compound & space group & case & functional & remark & substitutional energy [eV] \\
\hline
orthorhombic Ti2Ru3Ir3Al4 & Imm2 & Co_{Ir} center (next to 6 Al, 4 Ir, 2 Ru and 2 Ti), substituted fraction x = 1/6 & DFT (LDA) & doubtful: it includes the strain energy of another functional's geometry & 0.89 \\
monoclinic MgGaAlO4 & C2/m & Ge_{Ga} center, substituted fraction x = 1/6 & r²SCAN+D3(BJ)-ATM & doubtful: it includes the strain energy of another functional's geometry & 3.28 \\
hexagonal TiAg2 & P6/mmm & Cd_{Ag} center, substituted fraction x = 1/18 & PET-OMat-S (machine-learned potential) & - & -0.08 \\
hexagonal Zr5In & P-62m & Mo_{Zr} center (next to 2 In and 10 Zr), substituted fraction x = 1/30 & rev-vdW-DF2 & doubtful: it includes the strain energy of another functional's geometry & 0.88 \\
V2AlC MAX phase & P63/mmc & Pd substituting for Al, 1 in 8 & DFT (r2SCAN) & - & 0.35 \\
Sc5C & R-3m & P substituting for C, 1 in 4 & TM & doubtful: it includes the strain energy of another functional's geometry & -0.60 \\
pseudowollastonite-type SrSiO3 & - & In_{Sr} center (site 2 of 2), substituted fraction x = 1/6 & hybrid DFT (HSE06) & - & 5.79 \\
orthorhombic In7P4As2Sb & Imm2 & Sn_{In} center (site 6 of 7), substituted fraction x = 1/14 & r²SCAN+SOC & doubtful: it includes the strain energy of another functional's geometry & 1.36 \\